N2O adsorbed on Ru(0001) precovered with 1.3 hfac per nm² (1.59 nm² cell, hfac: hexafluoroacetylacetonate) was studied in RPBE//rev-vdW-DF2 (remark: the same calculation in rev-vdW-DF2 missed its lab check on clean surfaces), where its ΔE_ads (negative for stable adsorption) equals -0.11 eV.
Within rev-vdW-DF2, H2 adsorbed on Co(0001) (remark: this method missed its lab check) is found to have a ΔE_ads (negative for stable adsorption) of -0.29 eV.
HBr on the clean wurtzite ZnO(10-10) surface (adsorbed without dissociation, 0.75/nm²) was studied in HSE06-D3//r2SCAN+rVV10 (remark: not checked against measurements; at best metastable, as a reacted form is lower in r2SCAN+rVV10), where its binding energy to the surface (negative if bound) equals -0.63 eV.
O2 adsorbed on Si-terminated ZrSi2(021) (axes c < a < b) was studied in r2SCAN+rVV10//rev-vdW-DF2 (remark: the same calculation in rev-vdW-DF2 missed its lab check; some starts fell apart, so it may be short-lived), where its ΔE_ads (negative for stable adsorption) equals -2.85 eV and its formation energy w.r.t. H2O(g) + H2(g) equals 2.12 eV.
Within r2SCAN+rVV10//rev-vdW-DF2, HN(CH3)2 adsorbed on N/Ti-terminated TiN(100) (remark: the same calculation in rev-vdW-DF2 missed its lab check) is found to have a ΔE_ads (negative for stable adsorption) of -1.15 eV and a ΔE_f (vs. CH4(g), NH3(g), H2(g)) of 0.96 eV.
PCl3 adsorbed on silicon (100)-(2×1) terminated with one H per dimer atom (adsorbed without dissociation, 0.85/nm²) was studied in RPBE-D3//r2SCAN+rVV10 (remark: not checked against measurements; at best metastable, as a reacted form is lower in r2SCAN+rVV10), where its binding energy to the surface (negative if bound) equals -0.30 eV.
Within HSE06-D3//r2SCAN+rVV10, OH on clean monoclinic HfO2(001) (adsorbed without dissociation, 0.95/nm²) (remark: not checked against measurements; the surface is metastable, as it has a lower form; a bond of the surface opens) is found to have a binding energy to the surface (negative if bound) of -2.58 eV.
hexafluorobutadiene adsorbed on amorphous SiO2 with 4.1 OH per nm² (adsorbed without dissociation, 0.69/nm²) was studied in r2SCAN+rVV10 (remark: this method missed its lab check; one small patch, and a learned potential made the glass; the surface is metastable, as it has a lower form), where its binding energy to the surface (negative if bound) equals -0.74 eV.
Within rev-vdW-DF2, CH3I adsorbed on the Ir(111) surface (remark: this method missed its lab check) is found to have a ΔE_ads (negative for stable adsorption) of -1.06 eV and a ΔE_f (vs. CH4(g), HI(g), H2(g)) of -0.40 eV.
MoF6 adsorbed on germanium (100)-(2×1) terminated with one Cl per dimer atom (adsorbed without dissociation, 0.78/nm²) was studied in HSE06-D3//r2SCAN+rVV10 (remark: not checked against measurements; the gap nearly closes, so it's sensitive to the cell and method), where its binding energy to the surface (negative if bound) equals -0.29 eV.
Within HSE06-D3//r2SCAN+rVV10, SiMe3(NHSiMe3) adsorbed on β-Si3N4(0001) with 6.0 OH and 6.0 NH per nm² (coverage 0.67 per nm², intact) (remark: not checked against measurements; the surface is metastable, as it has a lower form) is found to have a binding energy to the surface (negative if bound) of -0.94 eV.
Within rev-vdW-DF2, H2 on SiCl-precovered Mo(321) (5.4 SiCl/nm²) (periodic surface cell of 1.11 square nanometres) (remark: this method missed its lab check on clean surfaces; an adsorbed state may be short-lived; it may split as it lands; the layer is metastable) is found to have a ΔE_ads (negative for stable adsorption) of -0.39 eV and a weakening of adsorption relative to the clean surface (positive if weaker) of 0.05 eV.
Within vdW-DF2, RuCpEt(CO)2 adsorbed on bare RuO2(110) (adsorbed without dissociation, 0.85/nm²) (remark: the same calculation in r2SCAN+rVV10 missed its lab check) is found to have a binding energy to the surface (negative if bound) of -1.44 eV.
adsorbed C6H6 on the Si-terminated (111) surface of C54-phase TiSi2 at a preadsorbed Si coverage of 18.4 atoms nm⁻² (periodic surface cell of 1.36 square nanometres) was studied in optB88-vdW//rev-vdW-DF2 (remark: the same calculation in rev-vdW-DF2 missed its lab check on clean surfaces; the surface itself rearranges; the layer rearranges into a lower form than its reference; an adsorbed state may be short-lived; the layer is metastable), where its ΔE_ads (negative for stable adsorption) equals -0.74 eV.
Within rev-vdW-DF2, N2O(ads) on clean W(110) (adsorbed without dissociation, 0.88/nm²) (remark: the same calculation in r2SCAN+rVV10 missed its lab check; at best metastable, as a reacted form is lower in r2SCAN+rVV10) is found to have a binding energy to the surface (negative if bound) of -2.73 eV.
H2S adsorbed on bare monoclinic ZrO2(-111) (coverage 0.75 per nm², intact) was studied in ωB97M-V//r2SCAN+rVV10 (remark: not checked against measurements; at best metastable, as a reacted form is lower in r2SCAN+rVV10), where its binding energy to the surface (negative if bound) equals -0.79 eV.
Within rev-vdW-DF2, Ru(EtCp)2 adsorbed on bare Cu(111) (adsorbed without dissociation, 0.67/nm²) (remark: the same calculation in r2SCAN+rVV10 missed its lab check) is found to have a binding energy to the surface (negative if bound) of -0.81 eV.
InMe3 adsorbed on a free monolayer of MoS2, with one top S in 16 missing (adsorbed without dissociation, 0.72/nm²) was studied in ωB97M-V//r2SCAN+rVV10 (remark: not checked against measurements), where its binding energy to the surface (negative if bound) equals -0.73 eV.
Within ωB97M-V//r2SCAN+rVV10, fluorinated α-Al2O3(0001) (15.3 bridging F/nm²) with adsorbed NH2 (adsorbed without dissociation, 0.73/nm²) (remark: not checked against measurements) is found to have a binding energy to the surface (negative if bound) of -0.14 eV.
Within r2SCAN+rVV10, NH2 on the fluorinated (111) surface of bixbyite Y2O3 carrying 3.1 bridging F atoms per nm² (adsorbed without dissociation, 0.52/nm²) (remark: not checked against measurements) is found to have a binding energy to the surface (negative if bound) of -0.90 eV.
Ni/Si-terminated NiSi(111) with adsorbed SiH4 was studied in optB88-vdW//rev-vdW-DF2 (remark: the same calculation in rev-vdW-DF2 missed its lab check), where its ΔE_ads (negative for stable adsorption) equals -0.31 eV.
TiCl4 adsorbed on bare 4H-SiC(11-20) (adsorbed without dissociation, 0.93/nm²) was studied in RPA+rSE@PBEsol//r2SCAN+rVV10 (remark: not checked against measurements), where its binding energy to the surface (negative if bound) equals -3.08 eV.
CH3F adsorbed on Si-terminated tetragonal MoSi2(112) was studied in rev-vdW-DF2 (remark: this method missed its lab check), where its ΔE_ads (negative for stable adsorption) equals -0.22 eV and its ΔE_f (vs. CH4(g), HF(g), H2(g)) equals 0.89 eV.
Within ωB97M-V//r2SCAN+rVV10, MgCp2 adsorbed on bare AlN(10-10) (adsorbed without dissociation, 1.08/nm²) (remark: not checked against measurements; partly dissociated, with a bond stretched by over 18%) is found to have a binding energy to the surface (negative if bound) of -3.60 eV.
acetylacetone (enol) adsorbed on bare hexagonal La2O3(0001) (adsorbed without dissociation, 0.83/nm²) was studied in ωB97M-V//r2SCAN+rVV10 (remark: at best metastable, as a reacted form is lower in r2SCAN+rVV10), where its binding energy to the surface (negative if bound) equals -1.65 eV.
Within rev-vdW-DF2//r2SCAN+rVV10, GaMe3 adsorbed on amorphous Si2N2O with 1.7 NH2, 3.4 OH and 3.4 NH per nm² (coverage 0.85 per nm², intact) (remark: not checked against measurements; one small patch, and a learned potential made the glass; the surface is metastable, as it has a lower form) is found to have a binding energy to the surface (negative if bound) of -0.80 eV.